First-principles data

the reaction CH3CNC* → CH2CNC* + H* on Ru(0001)
functional: RPBE//rev-vdW-DF2
activation energy from the adsorbed reactant: 0.47 eV

splitting of Co(PF₃)₄* into Co(PF₃)₃* + PF₃* on the mixed cobalt/silicon-terminated CoSi(100) surface
functional: RPBE//rev-vdW-DF2
remark: the path may rise further; only an estimate, as no saddle converged
activation energy from the adsorbed reactant: 0.64 eV

dissociation of adsorbed AlH(Me-amd) into adsorbed AlH and adsorbed Me-amd on Al/Rh-terminated RhAl(110), Me-amd: N,N'-dimethylacetamidinate
functional: RPBE//rev-vdW-DF2
remark: a much lower path may exist; DFT didn't follow the whole path
activation energy from the adsorbed reactant: 2.73 eV

the reaction CHC* → C2* + H* on Al/Ir-terminated IrAl(110)
functional: optB88-vdW//rev-vdW-DF2
remark: the same calculation in rev-vdW-DF2 missed its lab check
activation energy from the adsorbed reactant: 1.09 eV

the reaction CH3CC* → CH2CC* + H* on Si-terminated NiSi2(111)
functional: r2SCAN+rVV10//rev-vdW-DF2
remark: the same calculation in rev-vdW-DF2 missed its lab check
activation energy from the adsorbed reactant: 1.37 eV

elementary step MoF₂* + * → MoF* + F* on Mo(111)
functional: optB88-vdW//rev-vdW-DF2
remark: the same calculation in rev-vdW-DF2 missed its lab check
activation energy from the adsorbed reactant: 0.28 eV

Al(C₂H₅)₃Br* ⟶ Al(C₂H₅)₃* + Br* at the Al-terminated (110) facet of γ-phase TiAl
functional: RPBE//rev-vdW-DF2
activation energy from the adsorbed reactant: 0.43 eV

reaction IrF₅(a) → IrF₄(a) + F(a) on IrSi(011), Si termination, b < a < c axis convention
functional: rev-vdW-DF2
remark: this method missed its lab check
activation energy from the adsorbed reactant: 0.19 eV

elementary step BCl₂* + * → BCl* + Cl* on Co(0001)
functional: r2SCAN+rVV10//rev-vdW-DF2
remark: the same calculation in rev-vdW-DF2 missed its lab check; the saddle has no imaginary mode on a rigid slab; the saddle is mainly another motion than the bond's breaking
activation energy from the adsorbed reactant: 0.00 eV

CH₂CHCH* → CHCHCH* + H* on the Si-terminated TaSi₂(101̄2) surface
functional: r2SCAN+rVV10//rev-vdW-DF2
remark: the same calculation in rev-vdW-DF2 missed its lab check
activation energy from the adsorbed reactant: 0.72 eV

reaction ring-C6* → chain-C6* on Al-terminated θ-CuAl2(001), chain-C6: a chain of bare carbon atoms, ring-C6: a ring of bare carbon atoms
functional: optB88-vdW//rev-vdW-DF2
remark: the same calculation in rev-vdW-DF2 missed its lab check; the surface itself rearranges
activation energy from the adsorbed reactant: 1.21 eV

reaction AlH3(N(CH3)3)* → AlH3* + N(CH3)3* on Al/Ni-terminated NiAl(110) precovered with 4.3 CO per nm², 0.94 nm² cell
functional: optB88-vdW//rev-vdW-DF2
remark: the same calculation in rev-vdW-DF2 missed its lab check on clean surfaces' barriers
activation energy from the adsorbed reactant: 0.92 eV
TS energy vs. gas-phase reactant: -1.11 eV

dissociation of CH₂N* into HCN* and H* on the Si-terminated HfSi(210) surface (lattice parameters b < c < a)
functional: r2SCAN+rVV10//rev-vdW-DF2
remark: the same calculation in rev-vdW-DF2 missed its lab check
activation energy from the adsorbed reactant: 1.28 eV

reaction Al(C2H5)* → Al* + C2H5* on Al-terminated RuAl(100)
functional: RPBE//rev-vdW-DF2
activation energy from the adsorbed reactant: 0.20 eV

surface reaction Mo(NH)F₃(ads) → Mo(NH)F₂(ads) + F(ads) on the Mo/N-terminated (001) plane of β-Mo₂N
functional: rev-vdW-DF2
remark: this method missed its lab check
activation energy from the adsorbed reactant: 1.03 eV

splitting of Hf(NH₂)(HI)I₂* into Hf(NH₂)I₂* + HI* on the mixed hafnium/nitrogen-terminated HfN(100) surface
functional: rev-vdW-DF2
remark: this method missed its lab check; the program warned about an electronic state; freeing the products takes more than this barrier; a reactant or product has no intact minimum
activation energy from the adsorbed reactant: 0.17 eV

reaction Rh(cod)(Cp)* → Rh(cod)* + (Cp)* on Rh(111) precovered with 5.1 H per nm², 1.57 nm² cell, cod: 1,5-cyclooctadiene
functional: optB88-vdW//rev-vdW-DF2
remark: the same calculation in rev-vdW-DF2 missed its lab check on clean surfaces' barriers; the path may rise further; only an estimate, as no saddle converged
activation energy from the adsorbed reactant: 0.47 eV

MoO(OH)* → MoO₂* + H* on the Si-terminated Mo₅Si₃(110) surface
functional: optB88-vdW//rev-vdW-DF2
remark: the same calculation in rev-vdW-DF2 missed its lab check
activation energy from the adsorbed reactant: 1.03 eV

elementary step OOH* + * → O₂* + H* on W(110)
functional: rev-vdW-DF2
remark: this method missed its lab check; only an estimate, as no saddle converged; the top lies below the separated reactants or products
activation energy from the adsorbed reactant: -0.02 eV

reaction COH* → OH* + C* on Mo/Si-terminated tetragonal MoSi2(110)
functional: optB88-vdW//rev-vdW-DF2
remark: the same calculation in rev-vdW-DF2 missed its lab check
activation energy from the adsorbed reactant: 0.81 eV

the reaction IrF5* → IrF4* + F* on Ir(111)
functional: optB88-vdW//rev-vdW-DF2
remark: the same calculation in rev-vdW-DF2 missed its lab check; further bonds break past the saddle
activation energy from the adsorbed reactant: 0.43 eV

CH₃O* → HCHO* + H* on the Si-terminated CoSi₂(111) surface
functional: optB88-vdW//rev-vdW-DF2
remark: the same calculation in rev-vdW-DF2 missed its lab check
activation energy from the adsorbed reactant: 1.27 eV

reaction CH₃CH₂C(a) → CH₃CHC(a) + H(a) on PtSi(011), Si termination, b < a < c axis convention
functional: rev-vdW-DF2
remark: this method missed its lab check; the surface itself rearranges
activation energy from the adsorbed reactant: 0.78 eV

decomposition of surface-bound SiHCH₃ to SiCH₃* and H* on Ru/Si-terminated CsCl-type RuSi (110)
functional: rev-vdW-DF2
remark: this method missed its lab check
activation energy from the adsorbed reactant: 0.36 eV